Q: What does r2SCAN+rVV10 give for the CuAu-type BiNa (101) surface (film thickness 16.9 Å)?
A: The work function is 3.60 eV.

Q: What does DFT (LDA) give for a sheet of TiMoTe4 in C2/m (2 layers)?
A: The work function is 5.31 eV.